* amorphous In-Ga-Zn oxide (In:Ga:Zn = 1:1:2), O atom (neighbours Zn at 1.90 Å (which has 5 O), In at 2.04 Å (5 O), In at 2.09 Å (6 O)), defect-free, quenched sample 1, rearranged to a lower form, 1 eV broadening, energy scale calibrated to ZnO's measured peak: r2SCAN with a full core hole (remark: not checked against measurements; a learned potential made the glass) O K-edge XAS peak cross-section (1st of 4 peaks) 0.79 Mb, σ$_{abs}$ at O K-edge peak 2 of 4 0.64 Mb, photoabsorption cross-section σ at the 3rd of 4 O K-edge peaks 0.46 Mb, oxygen K-edge X-ray absorption cross section at peak 4 of 4 0.45 Mb
* Si0.5Ge0.5(100)-(2×1), with one Cl on each dimer atom versus amorphous SiO2 with 4.1 OH per nm², initial uptake of methylsilane with no inhibitor, 10 Pa precursor partial pressure: transition-state theory on r2SCAN+rVV10 (no better than guessing on published processes) (remark: this method missed its lab check on sticking probabilities; first steps on ideal surfaces, not a film's selectivity; one patch of a glass that a learned potential made; the limits are for a further step that takes 1 s or no time; the slab has a lower form; this approach missed its lab check on selectivity) lower bound of the base-10 logarithm of the relative uptake rate on chlorine-terminated SiGe versus SiO$_2$ at 400 °C -8.9, lower bound of the base-10 logarithm of the relative uptake rate on chlorine-terminated SiGe versus SiO$_2$ at 500 °C -9.4, lower bound of the base-10 logarithm of the relative uptake rate on chlorine-terminated SiGe versus SiO$_2$ at 600 °C -9.8, upper limit of log10(uptake rate on Cl-terminated SiGe / uptake rate on SiO$_2$) at 400 °C -0.5, upper limit of log10(uptake rate on Cl-terminated SiGe / uptake rate on SiO$_2$) at 500 °C -0.3, upper limit of log10(uptake rate on Cl-terminated SiGe / uptake rate on SiO$_2$) at 600 °C -0.2